Calculated properties

α-hafnium molybdate, one hafnium and one molybdenum atom with their lattice sites swapped, charge: 0 by r2SCAN+rVV10 → energy to exchange two nearby atoms 3.14 eV
ZrRuSb (F-43m), one antimony and one zirconium atom with their lattice sites swapped, charge: 0 by DFT-r2SCAN → energy to exchange two nearby atoms 1.00 eV
PrCu4Al8 (I4/mmm), one aluminum and one copper atom with their lattice sites swapped, charge: 0 by DFT-r2SCAN → energy to exchange two nearby atoms 0.48 eV
Y4C7 (P21/c), C and Y on each other's sites, charge: 0 by DFT-r2SCAN (remark: ends as another defect, in which an exchanged atom lies far from the site that it was given) → energy to exchange two nearby atoms 7.93 eV
ZrW2O8 (P213), W and Zr on each other's sites, charge: 0 by DFT-r2SCAN → energy to exchange two nearby atoms 2.76 eV
zirconium silicon telluride (P4/nmm), one silicon and one tellurium atom with their lattice sites swapped, charge: 0 by r2SCAN+rVV10 → energy to exchange two nearby atoms 2.75 eV
Zn2SeS (P3m1), S and Se on each other's sites, charge: 0 by DFT-r2SCAN → energy to exchange two nearby atoms -0.07 eV
aluminate sodalite Ca4Al6O12Te, one aluminum and one calcium atom with their lattice sites swapped, charge: 0 by DFT-r2SCAN → energy to exchange two nearby atoms 3.58 eV
AgMg2InS4 (I-42m), In and Mg on each other's sites, charge: 0 by DFT-r2SCAN → energy to exchange two nearby atoms 0.35 eV
Pt2Cu5 (C2/m), one copper and one platinum atom with their lattice sites swapped, charge: 0 by DFT-r2SCAN → energy to exchange two nearby atoms -0.08 eV
ilmenite NiTiO3 (R-3), Ni and Ti on each other's sites, charge: 0 by r2SCAN+U → energy to exchange two nearby atoms 1.21 eV
Na5Tb4Si4O16F (I-4), Na and Tb on each other's sites, charge: 0 by DFT-r2SCAN → energy to exchange two nearby atoms 1.40 eV
LaInOSe2 (Aem2), one indium and one lanthanum atom with their lattice sites swapped, charge: 0 by DFT-r2SCAN → energy to exchange two nearby atoms 2.87 eV
AsSe2 (C2), one arsenic and one selenium atom with their lattice sites swapped, charge: 0 by r2SCAN+rVV10 → energy to exchange two nearby atoms 1.10 eV
pilsenite (Bi4Te3), one bismuth and one tellurium atom with their lattice sites swapped, charge: 0 by r2SCAN+rVV10 → energy to exchange two nearby atoms 0.05 eV
Heusler Co2HfSn, one hafnium and one tin atom with their lattice sites swapped, charge: 0 by DFT-r2SCAN → energy to exchange two nearby atoms 2.53 eV